formula, space group, system, theory, theoretical VBM–CBM gap [eV], lab value
YGeTaO₆, P4₂nm, in the ScGeTaO₆ lattice, mBJ, 4.4, -
CrSi (chromium monosilicide), P2₁3, "biaxial ε_∥ = +3%, (110) plane", TPSS, 0.0, "unstrained CrSi (P213): band gap = 0 eV (metallic, no gap)"